Calculations on a S substitutional on O (S_O) in Ca4PdO6 in R-3c, rhombohedral (1 of 24 replaced) with MS0 (remark: doubtful: it includes the strain energy of another functional's geometry) yield a substitution energy of 3.0 eV.
With r2SCAN, we obtain for La substituting for Sr in Sr3Rh2Zn in R-3c (1 in 12) a substitution energy of -0.8 eV.
With PBEsol, we obtain for a Sr substitutional on Ba (Sr_Ba) in barium uranate in Pbcm, orthorhombic (1 of 4 replaced) a substitution energy of 0.1 eV.
Calculations on a Rh substitutional on Cd (Rh_Cd) in stannite copper cadmium germanium selenide in I-42m, tetragonal (1 of 5 replaced) with r2SCAN+D3(BJ) yield a substitution energy of 1.9 eV.
With SevenNet-0 (machine-learned potential), we obtain for a Sb substitutional on Pt (Sb_Pt) in diplatinum silicide in I4/mmm, tetragonal (1 of 16 replaced) (remark: doubtful) a substitution energy of 2.1 eV.
Calculations on a Zn substitutional on Pd (Zn_Pd) in La2CoPdC in P4/mmm, tetragonal (1 of 6 replaced) with LDA (remark: doubtful: it includes the strain energy of another functional's geometry) yield a substitution energy of 0.8 eV.
With r2SCAN, we obtain for a Cd substitutional on Nb (Cd_Nb) in monoclinic yttrium niobate (1 of 4 replaced) a substitution energy of 12.0 eV.
Calculations on Ti substituting for V in D022 VPd3 in I4/mmm (1 in 8) with PBEsol (remark: doubtful) yield a substitution energy of -1.5 eV.
Calculations on a Pb substitutional on Sb (Pb_Sb) in Sc4CuC2Sb in P-6m2, hexagonal (1 of 4 replaced) with MACE-MPA-0 (machine-learned potential) yield a substitution energy of 0.5 eV.
Calculations on a Bi substitutional on Pb (Bi_Pb) in cesium lead bromide in R-3c, rhombohedral (1 of 6 replaced) with MACE-MPA-0 (machine-learned potential) yield a substitution energy of 0.8 eV.
With PET-MAD-S 1.6 (machine-learned potential), we obtain for a Sn substitutional on Ga (Sn_Ga) in LaY2Ga6 in P-31m, trigonal (1 of 18 replaced) a substitution energy of 0.4 eV.
Calculations on a Ga substitutional on Al (Ga_Al) in Ni2Cu3Al3 in P-62m, hexagonal (1 of 9 replaced) with BEEF-vdW yield a substitution energy of 0.5 eV.
With r2SCAN, we obtain for an Au substitutional on Mn (Au_Mn) in HMnNiO3 in Cmc21, orthorhombic (1 of 4 replaced) a substitution energy of 5.1 eV.
Calculations on B substituting for Cu in stannite Cu2ZnGeS4 in I-42m (1 in 8) with PBEsol yield a substitution energy of 2.6 eV.
With HSE06, we obtain for an In substitutional on Au (In_Au) (next to 8 Au and 4 Cu) in Au4Cu in I4/mmm, tetragonal (1 of 20 replaced) (remark: doubtful: it includes the strain energy of another functional's geometry) a substitution energy of -0.4 eV.
Calculations on a Cl substitutional on C (Cl_C) (6-fold site) in rhombohedral aluminum carbide (1 of 21 replaced) with r2SCAN+D3(BJ)-ATM yield a substitution energy of 3.9 eV.